Calculated properties

Fe2Co3Ni3 in Pmmm, orthorhombic, (001) biaxial strain, ε∥ = +4.5%, ε⊥ = 0 by DFT (PBEsol) -> density of states within about 0.2 eV of the Fermi level 0.906 states/eV per atom, spin polarisation near the Fermi level -65.39 %, largest spin moment on one atom 2.735 μB, mean in-plane stress, positive in tension 17.45 GPa
Sr2TiFeO6 in Fm-3m, cubic, uniaxial strain ε = +1.5% along [110] by r2SCAN meta-GGA (remark: doubtful) -> density of states within about 0.2 eV of the Fermi level 0.144 states/eV per atom, spin polarisation near the Fermi level 96.91 %, largest spin moment on one atom 3.387 μB, energy relative to the unstrained cell -17.38 meV/atom
CrFeCoCd in F-43m, cubic by r2SCAN meta-GGA -> density of states within about 0.2 eV of the Fermi level 0.612 states/eV per atom, mean Fermi velocity 3.025 10⁵ m/s, spin polarisation near the Fermi level -36.26 %, largest spin moment on one atom 2.988 μB
rock-salt TiC in Fm-3m by AM05 -> density of states within about 0.2 eV of the Fermi level 0.150 states/eV per atom, mean Fermi velocity 5.631 10⁵ m/s, shear modulus (Hill average) 195.5 GPa, Young's modulus (Hill average) 473.3 GPa, elastic constant C11 573.0 GPa, elastic constant C12 122.1 GPa; vs measured: shear modulus = 193 GPa (298 K), Young's modulus = 430 GPa (whisker), C11 = 500 GPa (NaCl structure), C12 = 113 GPa (cubic, single crystal, 298 K)
Co3Pt2Ni2 in I4/mmm, tetragonal by DFT (PBEsol) -> density of states within about 0.2 eV of the Fermi level 1.303 states/eV per atom, spin polarisation near the Fermi level -70.20 %, largest spin moment on one atom 1.781 μB
Fe4Pd2AlBi in R3m, rhombohedral by DFT (PBEsol) -> density of states within about 0.2 eV of the Fermi level 0.696 states/eV per atom, spin polarisation near the Fermi level -43.03 %, largest spin moment on one atom 2.823 μB
Tl (thallium metal) in P6_3/mmc, hexagonal by DFT (PBEsol) -> density of states within about 0.2 eV of the Fermi level 0.423 states/eV per atom, mean Fermi velocity 11.37 10⁵ m/s, shear modulus (Hill average) 6.44 GPa, Young's modulus (Hill average) 18.23 GPa, elastic constant C11 39.10 GPa, elastic constant C12 33.71 GPa; vs measured: shear modulus = 2.8 GPa (hexagonal), Young's modulus = 7.89 GPa, C11 = 40.8 GPa (hexagonal, single crystal, 298 K, adiabatic), C12 = 35.4 GPa (alpha, hcp, single crystal, 295 K, adiabatic)
ordered Ge0.5Si0.5Sb in R3m, rhombohedral by SCAN (remark: doubtful) -> density of states within about 0.2 eV of the Fermi level 0.061 states/eV per atom
NbWMo2 in Cmm2, orthorhombic, uniaxial strain ε = +3% along [100] by WC -> density of states within about 0.2 eV of the Fermi level 0.511 states/eV per atom, mean Fermi velocity 6.704 10⁵ m/s
Ge2SiC in P3m1, trigonal, under 8 GPa by GFN1-xTB (tight binding) -> density of states within about 0.2 eV of the Fermi level 0.482 states/eV per atom
Co2Si (dicobalt silicide) in P6_3/mmc, hexagonal by DFT (PBEsol) -> density of states within about 0.2 eV of the Fermi level 0.924 states/eV per atom
Nb2SSe2Te in P3m1 by LAK -> density of states within about 0.2 eV of the Fermi level 0.926 states/eV per atom
LuAuAl in F-43m, cubic by r2SCAN meta-GGA -> density of states within about 0.2 eV of the Fermi level 1.084 states/eV per atom, mean Fermi velocity 2.751 10⁵ m/s
NbPI in P-6m2, hexagonal, biaxial ε∥ = +1.5%, (0001) plane by PBE+D3(BJ) -> density of states within about 0.2 eV of the Fermi level 1.086 states/eV per atom, energy relative to the unstrained cell 2.275 meV/atom, mean in-plane stress, positive in tension 0.611 GPa
D022 titanium trialuminide in I4/mmm, tetragonal by DFT (PBE) -> density of states within about 0.2 eV of the Fermi level 0.431 states/eV per atom, mean Fermi velocity 4.650 10⁵ m/s
MnFeCo2 in P2/m, monoclinic by DFT (PBE) (remark: doubtful) -> density of states within about 0.2 eV of the Fermi level 0.903 states/eV per atom